Simulation summary

bixbyite In2O3 (Ia-3, no. 206), Zr_In-v_In pair, charge -1, spin 1/2, on the In site with 6 O at a mean 2.18 Å and the In site with 6 O at a mean 2.19 Å, about C1 symmetry, nucleus: In with 6 O at 2.14 to 2.20 Å, 4.51 Å from the atom with the most spin
functional: r²SCAN on HSE06 geometries
remark: this charge is never the stable one; the isotropic part lacks core polarization
¹¹⁵In isotropic hyperfine constant: -34.2 MHz
anisotropic ¹¹⁵In hyperfine interaction constant b (A∥ = a + 2b): 1.47 MHz

GaInO4Zn (P2/m, no. 10), Zn_Ga-v_O pair, Ga and Zn ordered in rows, charge 0, spin 1/2, on the O site with 2 Ga and 2 Zn at a mean 1.99 Å, about Cs symmetry, nucleus: In with 6 O at 2.15 to 2.23 Å, 3.56 Å from the atom with the most spin, mean of 2 alike
functional: HSE06
remark: this charge is never the stable one; the isotropic part lacks core polarization
¹¹⁵In isotropic hyperfine constant: 63.7 MHz
anisotropic ¹¹⁵In hyperfine interaction constant b (A∥ = a + 2b): 1.20 MHz

cubic InP (F-43m, no. 216), Ga_P, charge +3, spin 1/2, about Cs symmetry, nucleus: In with 4 P at 2.53 to 2.63 Å, 3.66 Å from the atom with the most spin, mean of 2 alike
functional: PBEsol on HSE06 geometries
remark: this charge is never the stable one; the isotropic part lacks core polarization
¹¹⁵In isotropic hyperfine constant: 23.2 MHz
anisotropic ¹¹⁵In hyperfine interaction constant b (A∥ = a + 2b): 1.36 MHz